Simulation summary

Compound	Space group	System	Theory	Remark	Result
Ga4Au3PdY2	C222	Pb_Ga center (site 2 of 3), substituted fraction x = 1/12	r2SCAN+SOC	doubtful: it includes the strain energy of another functional's geometry	energy of substitution 1.23 eV
NbVO4	C2/m	(001) slab, 12.5 Å thick layer	DFT (r2SCAN)	-	calculated Eg 0.40 eV
Sn4PbS5	I4	(100) slab, 13.7 Å thick layer	hybrid DFT (HSE06)	-	avg. NN distance rNN 2.619 angstrom; z_max − z_min of the slab's atomic positions 12.61 angstrom; shortest nearest-neighbor distance 2.447 angstrom
Zr2Al4C5	R-3m	Na_Zr center, substituted fraction x = 1/6	DFT (r2SCAN)	-	electronic DOS in a window of about ±0.4 eV centered on the Fermi energy 0.341 states/eV per atom
V9MoW	Cm	-	vdW-DF3-opt2	-	volume 13.6 Å^3/atom
Sn5Pt2	R-3m	(10-11) slab, 11.7 Å thick layer	PET-MAD-S 1.6 (machine-learned potential)	-	surface formation energy 0.65 J/m2
La2CN3Cl	Cmmm	neutral La vacancy (6-fold site), 28-atom cell, from the pure elements	DFT (LDA)	doubtful: it includes the strain energy of another functional's geometry	defect formation enthalpy ΔHf 6.92 eV
Al6RhGe2	P31m	Rh_Ge⁰ center, 54 atoms per supercell, pure elements as reference	DFT (r2SCAN)	-	defect formation enthalpy ΔHf -2.50 eV
K3Ta2BiO9	P-3m1	Zr substituting for Ta, 1 in 4	DFT (LDA)	doubtful	cell spin magnetic moment 0.080 μ_B; largest atomic spin magnetic moment 0.012 μ_B
CuCaP	P63/mmc	Ge_P center, with 12.5% germanium	DFT (r2SCAN)	doubtful: the average over energy may be far from the value at the Fermi level itself, and can even change the other way	electronic DOS in a window of about ±0.4 eV centered on the Fermi energy 0.131 states/eV per atom
CuAsF5	C2/c	sheet, 1 layer	HSE06+D3	not the ground state	avg. NN distance rNN 1.830 angstrom; thickness d from the bottommost to the topmost atom 3.481 angstrom; lattice parameter a 6.025 angstrom; lattice parameter b 7.377 angstrom
Ni3ZrGe2Si2	Pm	Va_Ge⁰ center (6-fold site), 32-atom supercell	DFT (r2SCAN)	-	average outward movement of the atoms coordinating the defect site 0.043 angstrom; maximum host-atom displacement 0.976 angstrom